First-principles data

Calculations on PrGdOs2P2O2 (P4mm) with DFT-r2SCAN yield a first-neighbor distance r(Gd–O) of 2.28 Å, a first-neighbor distance r(Os–P) of 2.33 Å and a first-neighbor distance r(Pr–O) of 2.36 Å. Calculations on Y3Ni7B2 (P63/mmc) with DFT-r2SCAN yield an E_form of -0.5 eV per atom. With r²SCAN+U, we obtain for Ni3(SeO3)3·H2O (P-1) a C24 of -8.0 GPa, a C25 of -0.8 GPa, a C26 of -2.3 GPa, a C34 of -10.0 GPa, a C35 of -5.1 GPa and a C36 of -2.1 GPa. Calculations on MnCo2 (I4/mmm) with DFT-r2SCAN yield a perceptual lightness L* of 78, a CIELAB a* (+ red, − green) of 3, a colour coordinate b* of 2 and a C*_ab of 3. With DFT-r2SCAN, we obtain for Ti2RhNa3S6 (C2/m) a zz component of the Rh electric-field-gradient tensor in its principal axis system of 1.59 ×10²¹ V/m², a η of the EFG at Rh of 0.54, a zz component of the Ti electric-field-gradient tensor in its principal axis system of -2.61 ×10²¹ V/m², a η of the EFG at Ti of 0.29, an absolute value of eQV_zz/h at the titanium nucleus of 15.6 MHz and a Ti NQR frequency ν_NQR (highest line) of 3.31 MHz. With r²SCAN+rVV10, we obtain for BiIn4 (P-3m1) a mass density of 8.16 g/cc. Calculations on Li4TeO5 (P-1) with DFT-r2SCAN yield a K_0 of 83 GPa. With DFT-r2SCAN, we obtain for Bi4Pd6O19 (I23) a n(O 2p) per atom summed over filled states of 4.8 and a band center ε_2p − E_F of occupied O states of -3.11 eV. Calculations on Hf2O(AsO4)2 (C2/m) with DFT-r2SCAN yield an average QTAIM atomic volume of Hf of 10.0 Å3, an average QTAIM atomic volume of As of 7.7 Å3 and an average QTAIM atomic volume of O of 16.2 Å3. With DFT-r2SCAN, we obtain for Ni2EuSi2 (I4/mmm) an absolute value of eQV_zz/h at the nickel nucleus of 2.19 MHz, a Ni NQR frequency ν_NQR (highest line) of 1.10 MHz, a zz component of the Si electric-field-gradient tensor in its principal axis system of 2.93 ×10²¹ V/m² and a η of the EFG at Si of 0.00. Calculations on CaICl2 (P-1) with r²SCAN+SOC yield an energy separation of the spin-split valence bands of 0.00 meV, a linear-in-k valence-band spin-splitting parameter of 0.00 eV Å, a conduction-electron spin splitting of 0.00 meV and a linear spin-splitting coefficient of the conduction band of 0.00 eV Å. With DFT-r2SCAN, we obtain for Ca3AgZn (P21/m) a C44 of 17.0 GPa, a C55 of 12.7 GPa, a C66 of 21.1 GPa, a C15 of -0.2 GPa, a C25 of 4.3 GPa and a C35 of -4.2 GPa.